Task: estimate the DFT (LDA) result for ScFeCl6 (scandium iron chloride) (space group #146) (remark: doubtful).
Answer: conduction-band effective mass 3.38 m0

Q: What does DFT-r2SCAN give for Ge2O8SiSn (space group #5)?
A: The ΔE_f is -2.0 eV per atom.